DFT results

monoclinic zirconia, Pt_i center
functional: r²SCAN
shortest Pt–O bond length, q = +3: 1.95 Å
shortest Pt–O bond length, q = 0: 1.99 Å

B-tantalum pentoxide, Pt_Ta center
functional: r²SCAN
shortest Pt–O bond length, q = +3: 1.87 Å
Δr(Pt) from the lattice site, q = +3: 0.18 Å
shortest Pt–O bond length, q = +2: 1.86 Å
Δr(Pt) from the lattice site, q = +2: 0.16 Å
shortest Pt–O bond length, q = +1: 1.85 Å
Δr(Pt) from the lattice site, q = +1: 0.15 Å